DFT (r2SCAN) gives Sc2Cu4Zn3 (C2/m) a ⟨V<sub>Bader</sub>⟩(Sc) of 10.7 Å3, a ⟨V<sub>Bader</sub>⟩(Cu) of 15.8 Å3 and a ⟨V<sub>Bader</sub>⟩(Zn) of 15.3 Å3. DFT (r2SCAN) predicts that orthorhombic Mg<sub>5</sub>Zn<sub>6</sub> (No. 65) has a ⟨V<sub>Bader</sub>⟩(Mg) of 7.0 Å3 and a ⟨V<sub>Bader</sub>⟩(Zn) of 26.1 Å3. DFT (r2SCAN) gives orthorhombic Sc<sub>3</sub>TiSb<sub>4</sub> (No. 65) a ⟨V<sub>Bader</sub>⟩(Sc) of 12.2 Å3, a ⟨V<sub>Bader</sub>⟩(Ti) of 12.6 Å3 and a ⟨V<sub>Bader</sub>⟩(Sb) of 36.8 Å3. DFT (r2SCAN) predicts that TbRu2Si2 (I4/mmm) has a ⟨V<sub>Bader</sub>⟩(Tb) of 16.2 Å3, a ⟨V<sub>Bader</sub>⟩(Ru) of 19.3 Å3 and a ⟨V<sub>Bader</sub>⟩(Si) of 14.0 Å3. DFT (r2SCAN) gives triclinic Ni<sub>5</sub>Cu<sub>3</sub>Zn<sub>3</sub> (No. 1) a ⟨V<sub>Bader</sub>⟩(Ni) of 11.5 Å3, a ⟨V<sub>Bader</sub>⟩(Cu) of 11.4 Å3 and a ⟨V<sub>Bader</sub>⟩(Zn) of 11.2 Å3. DFT (r2SCAN) predicts that rhombohedral Na<sub>2</sub>Ag<sub>3</sub>Cd (No. 166) has a ⟨V<sub>Bader</sub>⟩(Na) of 10.3 Å3, a ⟨V<sub>Bader</sub>⟩(Ag) of 27.2 Å3 and a ⟨V<sub>Bader</sub>⟩(Cd) of 26.6 Å3. DFT (r2SCAN) gives tetragonal Ta<sub>4</sub>Ni<sub>4</sub>Ir<sub>5</sub> (No. 87) a ⟨V<sub>Bader</sub>⟩(Ta) of 12.2 Å3, a ⟨V<sub>Bader</sub>⟩(Ni) of 12.0 Å3 and a ⟨V<sub>Bader</sub>⟩(Ir) of 17.7 Å3. DFT (r2SCAN) gives La7ScAl8O24 (Pm-3m) a ⟨V<sub>Bader</sub>⟩(La) of 16.5 Å3, a ⟨V<sub>Bader</sub>⟩(Sc) of 10.2 Å3, a ⟨V<sub>Bader</sub>⟩(Al) of 3.0 Å3 and a ⟨V<sub>Bader</sub>⟩(O) of 11.6 Å3.